When Eu7O7Br4 (R3m) is calculated with DFT-PBE, the energy of formation is -2.69 eV per atom.
We ran r2SCAN+rVV10 on LaOSe (Cmce, No. 64) and found that its energy of formation is -2.87 eV per atom.
When Cs2Li3InS4 (I-42d) is calculated with DFT (r2SCAN), the energy of formation is -1.41 eV per atom.
We ran hybrid DFT (HSE06) on HoNaO2 (R-3m, No. 166) and found that its energy of formation is -2.90 eV per atom.
We ran r2SCAN+U on CrErTeO6 (P-31c, No. 163) and found that its energy of formation is -2.43 eV per atom.
When α-nitrogen dioxide is calculated with r2SCAN+D4, the energy of formation is -0.21 eV per atom.
We ran DFT-PBE on Lu3S4 (Pm-3m, No. 221) and found that its energy of formation is -1.90 eV per atom.
When Pb2Ni2Mg13 (I4/mmm, No. 139) is calculated with DFT (r2SCAN), the energy of formation is -0.07 eV per atom.
We ran DFT (r2SCAN) on Sn5Nb3Ba (P6/mmm, No. 191) (ISPIN = 1) and found that its energy of formation is -0.30 eV per atom.
We ran DFT-PBEsol on RbNaZrF6 (P4/nmm) and found that its energy of formation is -3.39 eV per atom.
When Cu3TlS2 (P-3m1, No. 164) (ISPIN = 1) is calculated with DFT-PBE, the energy of formation is -0.24 eV per atom. Experiment gives Cu3TlS2 (C2/m) a formation enthalpy of -145.8 kJ/mol (298 K, EMF).
We ran DFT (r2SCAN) on NiCrB (Cmcm, No. 63) (ISPIN = 1) and found that its energy of formation is -0.20 eV per atom.
We ran r2SCAN+rVV10 on palladium(II) chloride (P-1, No. 2) and found that its energy of formation is -0.70 eV per atom. Experiment gives PdCl2 (phase not stated) a formation enthalpy of -45.4 kcal/mol (298 K).
When Mn3Pr4GeO12 (P-1, No. 2) is calculated with hybrid DFT (HSE06), the energy of formation is -2.71 eV per atom.
We ran r2SCAN+rVV10 on CuNb2S4 (Pmc21) and found that its energy of formation is -1.14 eV per atom.
We ran r2SCANh on Ra2TeF2 (P-3m1, No. 164) and found that its energy of formation is -3.21 eV per atom.
When BaCdAu2C6N6 (P1, No. 1) is calculated with DFT-PBEsol, the energy of formation is 0.16 eV per atom.
When Cd3Tl2Se4 (P-3m1, No. 164) is calculated with r2SCAN+rVV10, the energy of formation is -0.57 eV per atom.
We ran DFT (r2SCAN) on Ba2Sc2O5 (Ima2) and found that its energy of formation is -3.41 eV per atom.
When AlGdBr (P-3m1, No. 164) is calculated with r2SCAN+rVV10, the energy of formation is -1.20 eV per atom.
We ran optB86b-vdW on Pt2Te3 (Immm, No. 71) (ISPIN = 1) and found that its energy of formation is -0.14 eV per atom.
We ran DFT-PBE on Cs2Rb7I9 (Fmmm) and found that its energy of formation is -1.48 eV per atom.
When Os2SrO6 (C2/m, No. 12) is calculated with DFT (r2SCAN), the energy of formation is -1.67 eV per atom.
When LiCu2Al (Fm-3m) is calculated with DFT (r2SCAN), the energy of formation is -0.21 eV per atom.
When Ca5Si2N6 (C2/m) is calculated with DFT (r2SCAN), the energy of formation is -1.00 eV per atom.
We ran DFT (r2SCAN) on Co2ScYGe4 (Amm2, No. 38) (ISPIN = 1) and found that its energy of formation is -0.52 eV per atom.
We ran r2SCAN+rVV10 on RbCsO (P4/nmm, No. 129) and found that its energy of formation is -1.14 eV per atom.
We ran DFT-PBE on PtTa (Cmcm, No. 63) and found that its energy of formation is -0.56 eV per atom.
When MnOsO4 (I41md) is calculated with r2SCAN+U, the energy of formation is -1.56 eV per atom.
When AlNi2Lu (F-43m, No. 216) is calculated with DFT (r2SCAN), the energy of formation is -0.14 eV per atom.
We ran r2SCAN+rVV10 on silver tetrafluoroaurate (I4/mcm, No. 140) and found that its energy of formation is -1.29 eV per atom.
We ran DFT (r2SCAN) on FeYCaK7 (R-3m, No. 166) and found that its energy of formation is 0.08 eV per atom.